Ti₂ZrVN₄ in P4/mmm
functional: PBEsol
ΔEf: -1.66 eV atom⁻¹

Ga3P2Sb in Imm2
functional: PBEsol
ΔEf: -0.27 eV atom⁻¹

WMoGeSi3 in P4mm
functional: PBE
ΔEf: -0.31 eV atom⁻¹

epsilon-hafnium dihydride
functional: LDA
ΔEf: -0.77 eV atom⁻¹
lab value: formation enthalpy = -132.7 kJ/mol

PtZrGe in F4̄3m
functional: PET-OMAD-S (machine-learned potential)
ΔEf: -1.04 eV atom⁻¹

NaAs₃ in R3̄m
functional: WC
ΔEf: 0.37 eV atom⁻¹

ZrVC2 in R3m
functional: r2SCAN
ΔEf: -0.16 eV atom⁻¹

TaW3 in Cmmm
functional: rev-vdW-DF2
ΔEf: -0.06 eV atom⁻¹

AlYN₂ in P4/nmm
functional: PBE
remark: doubtful: it includes the strain energy of another functional's geometry
ΔEf: -1.20 eV atom⁻¹

Al₂GaPSb₂ in Cm
functional: PBEsol
ΔEf: -0.22 eV atom⁻¹

V₂TiB₆ in R3̄m
functional: PET-OMAD-S (machine-learned potential)
ΔEf: -0.90 eV atom⁻¹

PdAuInSb in P3m1
functional: PBEsol
ΔEf: -0.33 eV atom⁻¹

NbZrC₂ in Pmmn, 2/2 superlattice
functional: PBEsol
ΔEf: -0.79 eV atom⁻¹

L11 AgPt in R3̄m
functional: SevenNet-l3i5 (machine-learned potential)
ΔEf: -0.05 eV atom⁻¹

B2 ruthenium monosilicide
functional: MS2
ΔEf: -0.58 eV atom⁻¹
lab value: RuSi (phase not stated): formation enthalpy = -67 kJ/mol (298 K)

GaAlScN₃ in P3m1
functional: PBE
remark: doubtful: it includes the strain energy of another functional's geometry
ΔEf: -0.97 eV atom⁻¹

OsRu₂Ti₃ in P3̄m1
functional: PET-OMAD-S (machine-learned potential)
ΔEf: -0.72 eV atom⁻¹

ZrHf₂C₂N in P3m1
functional: PET-OMAD-S (machine-learned potential)
ΔEf: -1.37 eV atom⁻¹

SnAuPdSb in P3m1
functional: PET-OMAD-S (machine-learned potential)
ΔEf: -0.33 eV atom⁻¹

WGeC2 in P3m1
functional: PBEsol
ΔEf: 0.59 eV atom⁻¹

Ti₂CuRh in P4/mmm
functional: PBEsol
ΔEf: -0.41 eV atom⁻¹

Al₂PtRh in P4/mmm
functional: PBEsol
ΔEf: -1.01 eV atom⁻¹

TaAs₂ (tantalum diarsenide) in I4/mmm
functional: PBE
ΔEf: -0.24 eV atom⁻¹

CuIr in P4/mmm
functional: optB86b-vdW
ΔEf: 0.27 eV atom⁻¹